Simulation summary

In3BN4 in P-43m; mBEEF; cell volume per atom 12 Å^3/atom
BaSrZnTeO6 in F-43m; HSE06; formation energy -2.0 eV/atom
HfSn2S4Se2 in P-3m1; rVV10 (remark: without LO-TO splitting); highest-frequency Γ mode without LO–TO splitting 313 cm⁻¹
ordered Cd0.6Zn0.4Se0.8Te0.2 in Imm2; PBEsol; formation energy -0.5 eV/atom
AlBP2 in R3m, at 2 GPa; LDA; calculated direct band gap 1.554 eV
Ti2Zn in P63/mmc; MACE-MPA-0 (machine-learned potential); elastic stiffness coefficient c44 52.94 GPa; Poisson's ratio (Voigt–Reuss–Hill average) 0.278; isotropic aggregate V_P 5.842 km s⁻¹; polycrystalline transverse sound velocity 3.242 km s⁻¹; Debye temperature (elastic) 425.0 K
CuAgB2S2Se2 in C2, -0.8% biaxial strain in the (010) plane; PBEsol (remark: without LO-TO splitting); highest-frequency Γ mode without LO–TO splitting 643 cm⁻¹
CsYHgBr6 in P312, at 1 GPa; r2SCAN; average ε_∞ 3.294; isotropically averaged refractive index n(λ → ∞) 1.815; birefringence (n_e − n_o) -0.126
Ti2Ir in I4/mmm; BEEF-vdW; B_0 179 GPa
Ge3Sn in R3m; PET-OMAD-S (machine-learned potential); elastic stiffness coefficient c44 25.60 GPa; Poisson's ratio (Voigt–Reuss–Hill average) 0.278; empirically estimated Vickers hardness 4.272 GPa; isotropic aggregate V_P 4.116 km s⁻¹; polycrystalline transverse sound velocity 2.281 km s⁻¹; Debye temperature (elastic) 256.4 K
CaAu2AgZn2 in P-3m1; BEEF-vdW; cell volume per atom 20 Å^3/atom
Bi2CrAlO6 in R3, on the lattice of Bi2CrGaO6; HSE06; calculated band gap 3.6 eV
ordered Hf0.5Zr2.5Rh2Cu in I4mm; r2SCAN; minimum optical phonon frequency ω_min at the Γ point (imaginary modes negative) 41.77 cm⁻¹
ordered Mg0.5Cd0.5Se0.25S0.75 in P1; PBEsol; cell volume per atom 24 Å^3/atom
Ga3AlPN3 in Pm, +1.6% uniaxial strain along [100]; HSE06; calculated band gap 0.6 eV
BaLu2O4 in Cmcm; DD-PBE0; calculated band gap 5.1 eV
LuCoH6 in R-3m, +2.25% biaxial strain in the (0001) plane; PBEsol; strain energy 4.552 meV/atom; average of the two in-plane principal stresses (tension taken as positive) 4.676 GPa
In3AsSb2 in P3m1; PBEsol; formation energy -0.1 eV/atom
K4GaBr5 in I4, +1% biaxial strain in the (001) plane; LDA; strain energy 0.686 meV/atom; average of the two in-plane principal stresses (tension taken as positive) 0.532 GPa
Ta5Pd in Cmmm; rSCAN; electronic density of states near the Fermi level (within about 0.4 eV) 0.866 states/eV per atom
Ga2AlBAs4 in P3m1; vdW-DF3-opt1; cell volume per atom 21 Å^3/atom
YNi4Sn in Cmmm; PBEsol; B_0 151 GPa
Ba3PtO4 in I4/mmm, +1% biaxial strain in the (001) plane; HSE06 (remark: without LO-TO splitting); highest-frequency Γ mode without LO–TO splitting 614 cm⁻¹
Sc3Ir2Zn in P4/mmm; PBEsol; ρ_ph(300 K) in the ab plane 14.46 μΩ·cm; phonon-limited resistivity along the c axis at 300 K 11.78 μΩ·cm; EPC constant λ 0.188; electron mean free path at 300 K 18.65 nm